First-principles data

gas-phase reaction AlH2Me → AlH2 + Me
functional: PBE0-D3(BJ)
length of the Al-C bond to the dissociating ligand before dissociation: 1.949 Å
overall Wiberg-Mayer bond order between the leaving ligand and the rest of the complex: 0.86
reciprocal of the compliance constant of the bond that breaks: 232 N/m
Q_Bader(L), L = leaving ligand, reactant geometry: -0.75 e
D_e (frozen fragment geometries): 384 kJ mol⁻¹

gas-phase reaction AlH2Et → AlH2 + Et
functional: PBE0-D3(BJ)
length of the Al-C bond to the dissociating ligand before dissociation: 1.957 Å
overall Wiberg-Mayer bond order between the leaving ligand and the rest of the complex: 0.84
reciprocal of the compliance constant of the bond that breaks: 224 N/m
Q_Bader(L), L = leaving ligand, reactant geometry: -0.74 e
D_e (frozen fragment geometries): 357 kJ mol⁻¹